First-principles data

Crystal  Space group  Case  Method  Result
rhombohedral Sc<sub>2</sub>InS  R-3m  (11-20) surface plane, slab thickness = 5.3 Å  DFT (LDA)  DOS within ~0.2 eV of E<sub>F</sub> 0.892 states/eV per atom
Ti3Ni  Cmcm  (001) surface, 6.1 Å film  DFT-PBEsol  DOS within ~0.2 eV of E<sub>F</sub> 1.637 states/eV per atom
tetragonal SrCoNiP<sub>2</sub>  I-4m2  -  DFT-HSE06  DOS within ~0.2 eV of E<sub>F</sub> 0.351 states/eV per atom; spin polarization near the Fermi level 18.30 %; max. atomic spin moment m<sub>s</sub> 1.444 Bohr magnetons
tetragonal FeRh<sub>2</sub>Ge  I4/mmm  (100) surface plane, slab thickness = 5.9 Å  DFT-PBEsol  DOS within ~0.2 eV of E<sub>F</sub> 0.899 states/eV per atom; spin polarization near the Fermi level -47.61 %; max. atomic spin moment m<sub>s</sub> 3.257 Bohr magnetons
La2Co2Ge2N  C2/m  -  DFT-r2SCAN  DOS within ~0.2 eV of E<sub>F</sub> 0.796 states/eV per atom
Mn3Co  P4/mmm  (110) surface, 3.9 Å film  HSE12  DOS within ~0.2 eV of E<sub>F</sub> 0.343 states/eV per atom; spin polarization near the Fermi level -35.39 %; max. atomic spin moment m<sub>s</sub> 3.978 Bohr magnetons
rhombohedral dibarium nitride  R-3m  (10-11) surface plane, slab thickness = 16.8 Å  DFT-HSE06  DOS within ~0.2 eV of E<sub>F</sub> 0.347 states/eV per atom
tetragonal Ti<sub>2</sub>Mo  I4/mmm  (001) surface plane, slab thickness = 9.4 Å  DFT-r2SCAN  DOS within ~0.2 eV of E<sub>F</sub> 1.388 states/eV per atom